Simulation summary

When Nd3Zn4Si4 in Immm is calculated with revTPSS (remark: 4f moments left out), the net spin moment is 0.00 μB/atom.
We ran r2SCAN+rVV10 on the (110) surface of Ag2In2GeSe6 in Cc and found that its γ_surf is 0.37 J m-2.
We ran HSE on Ga4SnSb2Te in I-4 and found that its net spin moment is 0.00 μB/atom.
We ran r²SCAN on Hf3OsCu2 in P-3m1 and found that its ΔE_f is -0.36 eV/atom.
When In5P3Te3 in Pc is calculated with HSE, the calculated direct gap E_g^dir is 0.61 eV and the calculated band gap with SOC is 0.53 eV.
We ran r²SCAN on the (201) facet of Sc2Pt2Sn in P4/mbm and found that its work function Φ is 3.90 eV.
We ran r²SCAN on the (131) facet of CaMg4Zn2 in Cmmm (remark: on (131), next to Ca, Mg and Zn) and found that its activation barrier E_a for H2(ads) dissociation calculated with the r2SCAN functional is 0.55 eV, its r2SCAN E_act for surface dissociation of H2 (gas-phase initial state) is 0.466 eV, its E_FS(H2 dissociation, adjacent fragments, r²SCAN) is -0.30 eV and its r2SCAN transition-state energy for H2 dissociation is 0.47 eV.
We ran r²SCAN on Mg2CdZn2S5 in P1 and found that its calculated direct gap E_g^dir is 3.00 eV.
We ran r2SCAN+rVV10 on CaAl2O4 in P21/m and found that its bulk modulus K is 173 GPa.
We ran r2SCAN+rVV10 on Ag2PbSeS2 in Cmc21 and found that its ΔE_f is -0.13 eV/atom.
When Li2NiSn2 in I41/amd is calculated with r²SCAN, the net spin moment is 0.00 μB/atom.
When lanthanum polyphosphate in C2221 is calculated with HSE, the calculated direct gap E_g^dir is 7.56 eV.